Relaxed structures from a DFT study of Cu at the coincidence interface of Mo(110) with N-terminated WC-type TaN(0001)

They can include metastable forms and reference structures, such as a clean host or a free molecule. Learned potentials proposed many of the starting structures, and made any amorphous part.

A periodic cell (CuMo88N56Ta42), relaxed in r2SCAN with the first 43 atoms held:
187
Lattice="0 7.7175 0 -13.6428 0 0 0.6107 1.8029 22.695" pbc="T T T"
Ta -2.503 2.002 19.205
Ta -5.38 2.527 19.199
Ta -0.578 4.255 19.222
Ta -3.467 4.739 19.202
Ta -6.343 5.292 19.223
Ta -1.54 6.986 19.209
Ta -4.421 7.488 19.194
Ta -7.311 8.058 19.226
Ta 0.396 9.234 19.241
Ta -8.296 3.112 19.259
Ta -11.268 3.704 19.316
Ta -9.288 5.874 19.284
Ta -12.262 6.477 19.276
Ta -10.272 8.638 19.3
N -6.949 1.996 20.497
N -7.91 4.771 20.52
N -5.987 6.945 20.514
N -8.869 7.511 20.513
N -9.873 2.564 20.58
N -13.005 3.226 20.629
N -2.207 3.646 20.614
N -5.044 4.138 20.58
N -0.305 5.943 20.621
N -3.147 6.373 20.606
N -12.034 8.201 20.637
N -1.248 8.647 20.626
N -4.09 9.1 20.596
N -10.993 5.407 20.696
Mo -2.553 1.939 22.058
Mo -5.4 2.187 22.071
Mo -0.736 4.326 22.074
Mo -3.5 4.634 22.053
Mo -12.505 6.724 22.143
Mo -1.613 6.983 22.061
Mo -4.436 7.294 22.051
Mo 0.211 9.377 22.099
Mo -10.798 1.793 22.237
Mo -8.129 2.03 22.219
Mo -9.119 4.539 22.16
Mo -6.352 4.677 22.176
Mo -9.86 7.12 22.222
Mo -7.203 7.239 22.205
Mo -11.783 4.179 22.285
Mo -2.365 1.382 1.63
Mo -7.845 1.468 1.626
Mo -5.086 1.465 1.613
Mo -5.998 4.04 1.613
Mo -3.266 3.992 1.611
Mo -1.451 6.485 1.645
Mo -6.911 6.616 1.629
Mo -4.178 6.592 1.601
Mo -11.485 3.91 1.744
Mo -0.549 3.888 1.679
Mo -8.774 4.013 1.659
Mo -12.408 6.452 1.738
Mo -9.67 6.563 1.738
Mo -13.311 1.297 1.756
Mo -10.582 1.377 1.763
Mo -9.639 2.655 3.94
Mo -6.915 2.704 3.884
Mo -4.192 2.704 3.862
Mo -1.485 2.691 3.912
Mo -13.299 5.234 3.936
Mo -7.817 5.257 3.9
Mo -5.098 5.29 3.873
Mo -2.383 5.266 3.881
Mo -8.727 7.811 3.933
Mo -3.288 7.844 3.872
Mo -0.567 7.823 3.921
Mo -6 7.856 3.881
Mo -12.405 2.667 3.975
Mo -10.555 5.227 3.953
Mo -11.474 7.799 3.972
Mo -7.813 1.348 6.13
Mo -5.1 1.366 6.076
Mo -2.373 1.39 6.116
Mo -8.73 3.919 6.139
Mo -6.001 3.932 6.088
Mo -3.286 3.953 6.112
Mo -9.644 6.494 6.146
Mo -6.896 6.494 6.12
Mo -4.161 6.503 6.125
Mo -1.458 6.563 6.095
Mo -13.299 1.393 6.169
Mo -10.562 1.358 6.159
Mo -11.471 3.937 6.164
Mo -0.589 3.996 6.182
Mo -12.389 6.523 6.173
Mo -6.922 2.549 8.341
Mo -4.161 2.671 8.284
Mo -7.838 5.113 8.328
Cu -2.266 5.325 8.294
Mo -8.731 7.68 8.337
Mo -3.278 7.862 8.298
Mo -9.634 2.549 8.359
Mo -12.36 2.631 8.414
Mo -1.456 2.737 8.385
Mo -10.529 5.136 8.383
Mo -13.245 5.245 8.417
Mo -5.07 5.161 8.398
Mo -11.433 7.745 8.405
Mo -6.006 7.707 8.354
Mo -0.568 7.833 8.4
Mo -10.283 1.039 10.637
Mo -13.177 1.402 10.621
Mo -2.469 1.834 10.616
Mo -5.392 2.624 10.633
Mo -8.353 3.28 10.639
Mo -11.255 3.74 10.637
Mo -0.54 4.1 10.595
Mo -3.428 4.751 10.598
Mo -6.396 5.452 10.637
Mo -9.327 6.034 10.636
Mo -12.221 6.443 10.625
Mo -1.506 6.848 10.625
Mo -4.413 7.518 10.648
Mo -7.376 8.236 10.646
N -4.143 1.471 12.028
N -12.885 3.12 12.04
N -2.181 3.619 12.012
N -5.109 4.271 12.022
N -0.205 5.854 12.045
N -3.161 6.4 12.024
N -1.179 8.581 12.032
N -7.074 2.116 12.06
N -9.965 2.654 12.063
N -8.042 4.875 12.063
N -10.933 5.383 12.062
N -6.115 7.055 12.056
N -9.003 7.632 12.065
N -11.901 8.111 12.062
Ta -2.5 2 13.44
Ta -5.432 2.597 13.448
Ta -0.549 4.214 13.447
Ta -3.475 4.762 13.434
Ta -1.523 6.96 13.449
Ta -13.215 1.47 13.46
Ta -8.354 3.18 13.474
Ta -11.271 3.705 13.474
Ta -6.405 5.365 13.456
Ta -9.327 5.931 13.477
Ta -12.243 6.446 13.468
Ta -4.458 7.539 13.45
Ta -7.383 8.136 13.468
Ta -10.299 8.681 13.479
N -4.12 1.471 14.884
N -7.049 2.048 14.909
N -9.973 2.602 14.931
N -12.887 3.133 14.91
N -2.169 3.667 14.879
N -5.094 4.234 14.888
N -8.025 4.808 14.919
N -10.944 5.35 14.929
N -0.217 5.88 14.899
N -3.144 6.423 14.882
N -6.073 6.999 14.899
N -9 7.565 14.926
N -11.914 8.1 14.922
N -1.192 8.63 14.89
Ta -2.491 2.014 16.323
Ta -5.416 2.568 16.326
Ta -0.543 4.23 16.34
Ta -3.466 4.768 16.32
Ta -6.393 5.329 16.34
Ta -1.517 6.98 16.33
Ta -4.44 7.524 16.321
Ta 0.431 1.48 16.354
Ta -8.345 3.135 16.366
Ta -11.266 3.691 16.386
Ta -9.32 5.894 16.378
Ta -12.239 6.445 16.372
Ta -7.369 8.091 16.35
Ta -10.294 8.653 16.383
N -4.104 1.447 17.747
N -3.135 6.411 17.75
N -7.028 2.013 17.767
N -9.966 2.582 17.826
N -12.89 3.149 17.804
N -2.167 3.665 17.759
N -5.077 4.205 17.755
N -8.008 4.777 17.788
N -10.946 5.342 17.836
N -0.222 5.895 17.785
N -6.049 6.963 17.757
N -8.989 7.534 17.802
N -11.919 8.107 17.816
N -1.195 8.639 17.77

A periodic cell (CuMo88N56Ta42), relaxed in r2SCAN with the first 43 atoms held:
187
Lattice="0 7.7175 0 -13.6428 0 0 0.6107 1.8029 22.695" pbc="T T T"
Ta -2.503 2.002 19.205
Ta -5.38 2.527 19.199
Ta -0.578 4.255 19.222
Ta -3.467 4.739 19.202
Ta -6.343 5.292 19.223
Ta -1.54 6.986 19.209
Ta -4.421 7.488 19.194
Ta -7.311 8.058 19.226
Ta 0.396 9.234 19.241
Ta -8.296 3.112 19.259
Ta -11.268 3.704 19.316
Ta -9.288 5.874 19.284
Ta -12.262 6.477 19.276
Ta -10.272 8.638 19.3
N -6.949 1.996 20.497
N -7.91 4.771 20.52
N -5.987 6.945 20.514
N -8.869 7.511 20.513
N -9.873 2.564 20.58
N -13.005 3.226 20.629
N -2.207 3.646 20.614
N -5.044 4.138 20.58
N -0.305 5.943 20.621
N -3.147 6.373 20.606
N -12.034 8.201 20.637
N -1.248 8.647 20.626
N -4.09 9.1 20.596
N -10.993 5.407 20.696
Mo -2.553 1.939 22.058
Mo -5.4 2.187 22.071
Mo -0.736 4.326 22.074
Mo -3.5 4.634 22.053
Mo -12.505 6.724 22.143
Mo -1.613 6.983 22.061
Mo -4.436 7.294 22.051
Mo 0.211 9.377 22.099
Mo -10.798 1.793 22.237
Mo -8.129 2.03 22.219
Mo -9.119 4.539 22.16
Mo -6.352 4.677 22.176
Mo -9.86 7.12 22.222
Mo -7.203 7.239 22.205
Mo -11.783 4.179 22.285
Mo -2.379 1.406 1.631
Mo -7.858 1.487 1.625
Mo -5.1 1.489 1.613
Mo -3.28 4.015 1.611
Mo -6.015 4.061 1.61
Mo -1.463 6.511 1.643
Mo -6.922 6.638 1.627
Mo -4.193 6.616 1.605
Mo -11.498 3.933 1.748
Mo -0.561 3.914 1.678
Mo -8.785 4.032 1.66
Mo -12.418 6.472 1.736
Mo -9.683 6.585 1.742
Mo -13.324 1.32 1.758
Mo -10.592 1.399 1.767
Mo -9.657 2.699 3.939
Mo -1.501 2.738 3.909
Mo -6.943 2.751 3.885
Mo -4.218 2.758 3.86
Mo -7.843 5.305 3.893
Mo -5.125 5.336 3.87
Mo -2.405 5.316 3.886
Mo -8.746 7.859 3.932
Mo -6.045 7.914 3.883
Mo -3.312 7.895 3.875
Mo -0.588 7.865 3.934
Mo -12.414 2.706 3.966
Mo -13.313 5.279 3.95
Mo -10.57 5.274 3.955
Mo -11.492 7.842 3.966
Mo -5.137 1.443 6.09
Mo -2.399 1.47 6.108
Mo -8.76 3.98 6.148
Mo -6.043 3.996 6.07
Mo -3.303 4.038 6.097
Mo -6.948 6.56 6.111
Mo -4.222 6.602 6.092
Mo -1.5 6.617 6.13
Mo -10.589 1.411 6.153
Mo -7.879 1.428 6.18
Mo -13.327 1.455 6.16
Mo -11.477 3.984 6.181
Mo -0.595 4.044 6.151
Mo -12.412 6.589 6.169
Mo -9.662 6.555 6.151
Mo -4.199 2.796 8.276
Mo -7.894 5.13 8.336
Mo -5.137 5.281 8.296
Mo -3.305 7.986 8.33
Cu -9.728 2.63 8.438
Mo -6.947 2.606 8.401
Mo -12.405 2.741 8.4
Mo -1.485 2.836 8.394
Mo -10.588 5.227 8.375
Mo -13.288 5.35 8.404
Mo -2.396 5.429 8.369
Mo -8.768 7.748 8.361
Mo -6.058 7.788 8.352
Mo -11.424 7.873 8.391
Mo -0.559 7.951 8.404
Mo -13.148 1.427 10.622
Mo -2.423 1.803 10.605
Mo -5.344 2.524 10.621
Mo -8.325 3.198 10.632
Mo -11.211 3.713 10.62
Mo -0.489 4.128 10.62
Mo -3.397 4.563 10.618
Mo -6.35 5.38 10.63
Mo -9.294 5.963 10.637
Mo -12.203 6.468 10.628
Mo -1.445 6.806 10.606
Mo -4.367 7.369 10.63
Mo -10.263 1.018 10.651
Mo -7.349 8.161 10.657
N -4.105 1.389 12.006
N -2.123 3.582 12.026
N -5.098 4.192 12.023
N -8.019 4.813 12.047
N -0.172 5.834 12.05
N -3.102 6.33 12.016
N -1.145 8.563 12.041
N -7.063 2.059 12.054
N -9.957 2.625 12.089
N -12.845 3.111 12.055
N -10.913 5.363 12.05
N -6.083 6.989 12.055
N -8.989 7.586 12.065
N -11.872 8.1 12.056
Ta -2.476 1.964 13.438
Ta -5.409 2.546 13.443
Ta -3.455 4.722 13.438
Ta -1.497 6.935 13.445
Ta -4.431 7.489 13.441
Ta -13.19 1.453 13.464
Ta -8.337 3.139 13.471
Ta -11.249 3.685 13.477
Ta -0.521 4.192 13.454
Ta -6.387 5.32 13.453
Ta -9.307 5.896 13.476
Ta -12.217 6.428 13.469
Ta -7.365 8.092 13.47
Ta -10.276 8.654 13.484
N -4.104 1.438 14.877
N -7.033 2.016 14.905
N -9.956 2.58 14.935
N -12.868 3.115 14.915
N -2.15 3.642 14.882
N -5.081 4.2 14.884
N -8.009 4.778 14.917
N -10.927 5.332 14.93
N -0.198 5.861 14.903
N -3.126 6.395 14.878
N -6.056 6.965 14.896
N -8.985 7.538 14.926
N -11.897 8.082 14.924
N -1.174 8.609 14.891
Ta -2.48 1.997 16.322
Ta -5.405 2.547 16.324
Ta -0.531 4.216 16.342
Ta -3.455 4.749 16.319
Ta -6.381 5.308 16.338
Ta -1.506 6.964 16.33
Ta -4.429 7.504 16.318
Ta -7.357 8.071 16.349
Ta -13.201 1.467 16.356
Ta -8.333 3.116 16.366
Ta -11.254 3.677 16.388
Ta -9.308 5.876 16.378
Ta -12.227 6.431 16.373
Ta -10.282 8.637 16.385
N -4.099 1.437 17.746
N -3.13 6.402 17.749
N -7.022 2.002 17.766
N -9.959 2.572 17.826
N -12.884 3.142 17.805
N -2.162 3.657 17.759
N -5.072 4.194 17.753
N -8.001 4.766 17.788
N -10.939 5.334 17.837
N -0.216 5.888 17.785
N -6.043 6.952 17.755
N -8.982 7.524 17.802
N -11.913 8.1 17.817
N -1.189 8.631 17.77

A periodic cell (CuMo88N56Ta42), relaxed in r2SCAN with the first 43 atoms held:
187
Lattice="0 7.7175 0 -13.6428 0 0 0.6107 1.8029 22.695" pbc="T T T"
Ta -2.503 2.002 19.205
Ta -5.38 2.527 19.199
Ta -0.578 4.255 19.222
Ta -3.467 4.739 19.202
Ta -6.343 5.292 19.223
Ta -1.54 6.986 19.209
Ta -4.421 7.488 19.194
Ta -7.311 8.058 19.226
Ta 0.396 9.234 19.241
Ta -8.296 3.112 19.259
Ta -11.268 3.704 19.316
Ta -9.288 5.874 19.284
Ta -12.262 6.477 19.276
Ta -10.272 8.638 19.3
N -6.949 1.996 20.497
N -7.91 4.771 20.52
N -5.987 6.945 20.514
N -8.869 7.511 20.513
N -9.873 2.564 20.58
N -13.005 3.226 20.629
N -2.207 3.646 20.614
N -5.044 4.138 20.58
N -0.305 5.943 20.621
N -3.147 6.373 20.606
N -12.034 8.201 20.637
N -1.248 8.647 20.626
N -4.09 9.1 20.596
N -10.993 5.407 20.696
Mo -2.553 1.939 22.058
Mo -5.4 2.187 22.071
Mo -0.736 4.326 22.074
Mo -3.5 4.634 22.053
Mo -12.505 6.724 22.143
Mo -1.613 6.983 22.061
Mo -4.436 7.294 22.051
Mo 0.211 9.377 22.099
Mo -10.798 1.793 22.237
Mo -8.129 2.03 22.219
Mo -9.119 4.539 22.16
Mo -6.352 4.677 22.176
Mo -9.86 7.12 22.222
Mo -7.203 7.239 22.205
Mo -11.783 4.179 22.285
Mo -2.377 1.4 1.631
Mo -7.856 1.481 1.628
Mo -5.097 1.481 1.615
Mo -3.278 4.01 1.612
Mo -6.011 4.058 1.608
Mo -1.46 6.503 1.642
Mo -6.921 6.631 1.628
Mo -4.191 6.611 1.603
Mo -11.494 3.925 1.747
Mo -0.557 3.904 1.68
Mo -8.784 4.027 1.663
Mo -12.415 6.467 1.738
Mo -9.679 6.579 1.742
Mo -13.322 1.313 1.755
Mo -10.589 1.391 1.764
Mo -9.651 2.691 3.947
Mo -6.938 2.741 3.878
Mo -4.215 2.744 3.863
Mo -1.496 2.725 3.91
Mo -13.314 5.268 3.945
Mo -7.836 5.291 3.901
Mo -5.131 5.325 3.88
Mo -2.403 5.302 3.886
Mo -8.743 7.843 3.931
Mo -6.031 7.894 3.874
Mo -3.305 7.878 3.872
Mo -0.586 7.852 3.928
Mo -12.398 2.688 3.976
Mo -10.568 5.257 3.95
Mo -11.487 7.832 3.97
Mo -7.842 1.387 6.149
Mo -5.13 1.417 6.07
Mo -2.393 1.447 6.104
Mo -8.743 3.959 6.147
Mo -6.038 3.978 6.082
Mo -3.301 4.019 6.099
Mo -9.674 6.528 6.145
Mo -4.22 6.575 6.097
Mo -1.49 6.597 6.131
Mo -13.321 1.441 6.164
Mo -10.555 1.381 6.18
Mo -11.489 3.985 6.172
Mo -0.588 4.022 6.152
Mo -12.41 6.567 6.162
Mo -6.97 6.559 6.157
Mo -4.205 2.744 8.271
Mo -7.856 5.136 8.345
Mo -5.138 5.239 8.313
Mo -3.292 7.96 8.312
Mo -9.67 2.595 8.371
Mo -6.969 2.55 8.354
Mo -12.363 2.711 8.402
Mo -1.475 2.821 8.391
Mo -10.518 5.245 8.377
Mo -13.278 5.316 8.41
Mo -2.396 5.399 8.369
Cu -8.805 7.701 8.442
Mo -6.026 7.739 8.387
Mo -11.482 7.825 8.391
Mo -0.563 7.926 8.406
Mo -10.255 0.998 10.622
Mo -13.171 1.437 10.627
Mo -2.431 1.802 10.603
Mo -5.349 2.576 10.621
Mo -8.333 3.223 10.642
Mo -11.243 3.759 10.629
Mo -0.481 4.112 10.615
Mo -3.414 4.574 10.627
Mo -6.364 5.395 10.645
Mo -9.301 6.003 10.648
Mo -12.189 6.448 10.63
Mo -1.453 6.809 10.607
Mo -4.373 7.406 10.624
Mo -7.364 8.166 10.631
N -4.112 1.408 12.005
N -7.057 2.059 12.045
N -9.954 2.63 12.05
N -2.129 3.592 12.027
N -5.109 4.216 12.037
N -3.119 6.344 12.014
N -6.097 7.015 12.04
N -1.154 8.567 12.037
N -12.851 3.113 12.057
N -8.029 4.839 12.067
N -10.912 5.375 12.058
N -0.178 5.836 12.053
N -9 7.601 12.09
N -11.882 8.107 12.057
Ta -2.483 1.973 13.437
Ta -5.415 2.559 13.442
Ta -3.459 4.732 13.44
Ta -1.503 6.94 13.444
Ta -4.436 7.502 13.438
Ta -13.196 1.457 13.463
Ta -8.339 3.148 13.472
Ta -11.25 3.691 13.475
Ta -0.527 4.198 13.454
Ta -6.395 5.334 13.459
Ta -9.31 5.91 13.482
Ta -12.223 6.435 13.473
Ta -7.37 8.104 13.462
Ta -10.284 8.662 13.478
N -4.107 1.445 14.877
N -7.037 2.024 14.904
N -9.96 2.586 14.93
N -12.871 3.119 14.915
N -2.154 3.648 14.883
N -5.085 4.209 14.887
N -8.013 4.786 14.918
N -10.93 5.337 14.931
N -0.202 5.866 14.903
N -3.131 6.403 14.878
N -6.061 6.976 14.894
N -8.988 7.547 14.929
N -11.901 8.088 14.924
N -1.179 8.615 14.89
Ta -2.483 2.001 16.321
Ta -5.408 2.552 16.324
Ta -0.534 4.22 16.342
Ta -3.458 4.754 16.32
Ta -6.384 5.314 16.339
Ta -1.508 6.968 16.329
Ta -4.432 7.51 16.317
Ta -7.36 8.076 16.349
Ta 0.44 1.47 16.356
Ta -8.335 3.121 16.365
Ta -11.257 3.681 16.387
Ta -9.31 5.881 16.38
Ta -12.23 6.435 16.373
Ta -10.284 8.642 16.384
N -4.1 1.44 17.746
N -3.131 6.404 17.749
N -7.023 2.005 17.766
N -9.961 2.575 17.826
N -12.885 3.144 17.805
N -2.163 3.659 17.759
N -5.073 4.197 17.754
N -8.003 4.768 17.788
N -10.941 5.337 17.837
N -0.217 5.89 17.785
N -6.044 6.956 17.755
N -8.984 7.527 17.802
N -11.914 8.102 17.817
N -1.191 8.633 17.77

A periodic cell (CuMo88N56Ta42), relaxed in r2SCAN with the first 43 atoms held:
187
Lattice="0 7.7175 0 -13.6428 0 0 0.6107 1.8029 22.695" pbc="T T T"
Ta -2.503 2.002 19.205
Ta -5.38 2.527 19.199
Ta -0.578 4.255 19.222
Ta -3.467 4.739 19.202
Ta -6.343 5.292 19.223
Ta -1.54 6.986 19.209
Ta -4.421 7.488 19.194
Ta -7.311 8.058 19.226
Ta 0.396 9.234 19.241
Ta -8.296 3.112 19.259
Ta -11.268 3.704 19.316
Ta -9.288 5.874 19.284
Ta -12.262 6.477 19.276
Ta -10.272 8.638 19.3
N -6.949 1.996 20.497
N -7.91 4.771 20.52
N -5.987 6.945 20.514
N -8.869 7.511 20.513
N -9.873 2.564 20.58
N -13.005 3.226 20.629
N -2.207 3.646 20.614
N -5.044 4.138 20.58
N -0.305 5.943 20.621
N -3.147 6.373 20.606
N -12.034 8.201 20.637
N -1.248 8.647 20.626
N -4.09 9.1 20.596
N -10.993 5.407 20.696
Mo -2.553 1.939 22.058
Mo -5.4 2.187 22.071
Mo -0.736 4.326 22.074
Mo -3.5 4.634 22.053
Mo -12.505 6.724 22.143
Mo -1.613 6.983 22.061
Mo -4.436 7.294 22.051
Mo 0.211 9.377 22.099
Mo -10.798 1.793 22.237
Mo -8.129 2.03 22.219
Mo -9.119 4.539 22.16
Mo -6.352 4.677 22.176
Mo -9.86 7.12 22.222
Mo -7.203 7.239 22.205
Mo -11.783 4.179 22.285
Mo -2.378 1.405 1.63
Mo -7.859 1.486 1.625
Mo -5.095 1.485 1.612
Mo -3.273 4.013 1.61
Mo -6.012 4.061 1.607
Mo -1.46 6.511 1.64
Mo -6.922 6.635 1.626
Mo -4.188 6.614 1.599
Mo -11.496 3.928 1.746
Mo -0.558 3.911 1.682
Mo -8.785 4.028 1.655
Mo -12.417 6.471 1.738
Mo -9.683 6.58 1.738
Mo -13.324 1.318 1.76
Mo -10.59 1.396 1.762
Mo -9.669 2.697 3.949
Mo -1.499 2.734 3.907
Mo -6.939 2.752 3.878
Mo -4.211 2.759 3.857
Mo -13.318 5.274 3.936
Mo -7.843 5.299 3.895
Mo -5.115 5.335 3.861
Mo -2.403 5.318 3.883
Mo -8.751 7.854 3.929
Mo -6.027 7.907 3.865
Mo -3.296 7.889 3.881
Mo -0.588 7.864 3.932
Mo -12.409 2.694 3.969
Mo -10.57 5.259 3.952
Mo -11.488 7.838 3.966
Mo -7.841 1.402 6.121
Mo -5.125 1.445 6.074
Mo -2.398 1.477 6.105
Mo -8.757 3.971 6.144
Mo -6.029 3.999 6.07
Mo -3.295 4.044 6.094
Mo -0.594 4.03 6.131
Mo -9.673 6.534 6.147
Mo -12.407 6.582 6.147
Mo -6.935 6.56 6.094
Mo -4.213 6.604 6.091
Mo -10.591 1.399 6.166
Mo -13.321 1.452 6.173
Mo -11.522 4.001 6.2
Mo -1.474 6.607 6.158
Mo -4.191 2.81 8.277
Mo -7.857 5.179 8.325
Mo -5.121 5.302 8.297
Mo -8.776 7.737 8.334
Mo -6.045 7.805 8.344
Mo -3.296 8.02 8.328
Mo -9.668 2.576 8.356
Mo -6.955 2.632 8.354
Mo -12.364 2.688 8.438
Mo -1.431 2.918 8.403
Mo -10.555 5.154 8.414
Cu -13.34 5.363 8.361
Mo -2.419 5.47 8.381
Mo -11.503 7.717 8.4
Mo -0.589 7.972 8.404
Mo -10.278 1.01 10.637
Mo -13.168 1.399 10.63
Mo -2.414 1.84 10.605
Mo -5.332 2.535 10.621
Mo -8.33 3.235 10.642
Mo -0.462 4.14 10.632
Mo -3.39 4.566 10.617
Mo -6.353 5.381 10.633
Mo -9.307 6.003 10.637
Mo -12.223 6.43 10.643
Mo -1.452 6.794 10.602
Mo -4.366 7.389 10.628
Mo -7.346 8.177 10.644
Mo -11.242 3.725 10.66
N -4.097 1.397 12.002
N -2.107 3.585 12.021
N -5.096 4.199 12.021
N -3.107 6.34 12.013
N -6.087 7.002 12.045
N -1.155 8.571 12.043
N -7.061 2.066 12.059
N -9.952 2.619 12.069
N -12.857 3.101 12.061
N -8.027 4.836 12.066
N -10.918 5.367 12.063
N -0.192 5.839 12.064
N -8.993 7.598 12.066
N -11.882 8.082 12.059
Ta -2.478 1.97 13.438
Ta -5.411 2.554 13.442
Ta -3.454 4.727 13.438
Ta -1.502 6.939 13.449
Ta -4.433 7.496 13.439
Ta -13.195 1.446 13.467
Ta -8.336 3.146 13.473
Ta -11.252 3.683 13.487
Ta -0.522 4.193 13.46
Ta -6.388 5.328 13.454
Ta -9.308 5.904 13.477
Ta -12.223 6.424 13.477
Ta -7.365 8.1 13.464
Ta -10.281 8.654 13.481
N -4.106 1.442 14.877
N -7.033 2.021 14.906
N -9.958 2.581 14.934
N -12.871 3.114 14.919
N -2.152 3.644 14.884
N -5.081 4.205 14.883
N -8.01 4.783 14.918
N -10.929 5.334 14.933
N -0.201 5.862 14.909
N -3.129 6.399 14.877
N -6.058 6.971 14.894
N -8.985 7.542 14.926
N -11.899 8.082 14.927
N -1.178 8.611 14.892
Ta -2.482 1.998 16.323
Ta -5.406 2.55 16.324
Ta -0.533 4.217 16.346
Ta -3.456 4.751 16.319
Ta -6.382 5.311 16.338
Ta -1.508 6.965 16.332
Ta -4.431 7.507 16.318
Ta -7.358 8.073 16.348
Ta 0.441 1.467 16.358
Ta -8.333 3.119 16.366
Ta -11.255 3.678 16.391
Ta -9.308 5.879 16.379
Ta -12.229 6.432 16.376
Ta -10.283 8.638 16.385
N -4.1 1.438 17.746
N -3.131 6.403 17.749
N -7.022 2.004 17.766
N -9.959 2.573 17.826
N -12.884 3.142 17.806
N -2.163 3.657 17.76
N -5.072 4.195 17.753
N -8.001 4.767 17.788
N -10.94 5.335 17.838
N -0.217 5.889 17.787
N -6.043 6.954 17.755
N -8.983 7.525 17.802
N -11.913 8.101 17.818
N -1.19 8.632 17.77
